Computed values

amorphous ternary oxide containing gallium and zinc in a mole ratio of 1 to 2, O atom (bonded to 1 Ga and 3 Zn at 1.87 to 2.12 Å), quenched structure 4, no defects by r²SCAN with semicore states (remark: such values missed their lab check; a learned potential made the glass; the sign means little, as η is near 1) -> quadrupole coupling C_Q of ¹⁷O 5.29 MHz
In-Ga-Zn oxide (amorphous, 5:1:6 metal atomic ratio), O atom (bonded to 1 In and 4 Zn; to 2 In and 2 Zn without the defect; 3.71 Å from the defect) at interstitial H (charge -1; as a hydroxyl; nearest metals Zn at 2.2 Å, Zn at 2.4 Å, In at 2.5 Å, Zn at 2.7 Å and In at 2.7 Å) by LAK on r²SCAN geometries (remark: such values missed their lab check; a learned potential made the glass; it may ionize in a larger cell; metals trap two of the electrons, and in HSE06 such forms are almost never as stable as charge +1) -> quadrupole coupling C_Q of ¹⁷O 3.09 MHz
In-Ga-Zn oxide (amorphous, 4:1:1 metal atomic ratio), O atom (bonded to 3 In; 2.73 Å from the defect) at an O vacancy (charge 0; the missing O was bonded to 4 In; nearest metals In at 1.8 Å, In at 2.0 Å, In at 2.4 Å, In at 2.7 Å and In at 3.6 Å) by r²SCAN (remark: such values missed their lab check; a learned potential made the glass; it may ionize in a larger cell) -> quadrupole coupling C_Q of ¹⁷O 4.97 MHz, field-gradient asymmetry η 0.18
amorphous In-Zn oxide (In:Zn = 2:1), O atom (bonded to 2 In and 2 Zn at 2.06 to 2.15 Å), defect-free, quenched sample 4 by LAK on r²SCAN geometries (remark: such values missed their lab check; a learned potential made the glass) -> quadrupole coupling C_Q of ¹⁷O -1.43 MHz
amorphous In-Ga oxide (In:Ga = 3:1), O atom (bonded to 3 In and 1 Ga; to 2 In and 1 Ga without the defect; 2.95 Å from the defect) at an O vacancy holding one H (charge -1; as H on metal; the missing O was bonded to 3 In and 1 Ga; nearest metals Ga at 1.7 Å, In at 1.9 Å, In at 2.4 Å, In at 2.5 Å and In at 3.6 Å) by r²SCAN (remark: such values missed their lab check; a learned potential made the glass; it may ionize in a larger cell; metals trap two of the electrons, and in HSE06 such forms are almost never as stable as charge +1; the sign means little, as η is near 1) -> quadrupole coupling C_Q of ¹⁷O -3.79 MHz, field-gradient asymmetry η 0.91
amorphous In-Ga-Zn oxide (In:Ga:Zn = 2:1:2), O atom (bonded to 3 In and 1 Ga; 3.29 Å from the defect) at interstitial H (charge +1; as a hydroxyl; nearest metals Zn at 2.5 Å, Ga at 2.5 Å, Zn at 2.5 Å, In at 2.7 Å and In at 2.7 Å) by LAK on r²SCAN geometries (remark: such values missed their lab check; a learned potential made the glass; includes a lasting rearrangement of the glass) -> quadrupole coupling C_Q of ¹⁷O 1.94 MHz
amorphous In-Ga-Zn oxide (In:Ga:Zn = 1:3:6), O atom (bonded to 1 In and 2 Ga; 3.26 Å from the defect) at an O vacancy holding one H (charge +1; as H on metal; the missing O was bonded to 1 In, 1 Ga and 2 Zn; nearest metals Zn at 1.9 Å, Zn at 2.0 Å, Ga at 2.4 Å, In at 2.4 Å and Zn at 2.9 Å) by r²SCAN (remark: such values missed their lab check; a learned potential made the glass) -> quadrupole coupling C_Q of ¹⁷O 4.51 MHz, field-gradient asymmetry η 0.50
amorphous ternary oxide containing indium and zinc in a mole ratio of 1 to 3, O atom (bonded to 3 In and 1 Zn at 2.00 to 2.36 Å), quenched structure 7, no defects by r²SCAN with semicore states (remark: such values missed their lab check; a learned potential made the glass) -> quadrupole coupling C_Q of ¹⁷O -2.13 MHz